Calculated properties

compound; space group; theory; bulk modulus [GPa]
Ru4Ge3Si; R3; PET-OMat-S (machine-learned potential); 172